First-principles data

compound, symmetry, case, theory, result, observed
LaScGa2, "P4/mmm, #123", -0.5% uniaxial strain along [001], HISS, DOS within ~0.2 eV of E_F 0.440 states/eV per atom; Fermi-surface average of v_F 5.276 10⁵ m/s, -
Au3NbTe4, "P-43m, #215", -, r²SCAN, min. optical phonon freq. at Γ (imag. as negative) 36.08 cm-1; direction-averaged optical dielectric constant 9.703; n_∞ (orientational average) 3.115; birefringence Δn (n_e − n_o) 0.000, -
trirutile ZnTa2O6, -, -3% uniaxial strain along [001], HSE, calculated minimum direct band gap 4.514 eV, unstrained ZnTa2O6 (Pbcn): band gap 4.36 eV
HgZn4STe4, "I-4, #82", -, PBE0-1/3, B_0 53 GPa, -